At the revM06 level, RbLiH2Br4 (space group I222, No. 23) shows a calculated band gap of 6.75 eV.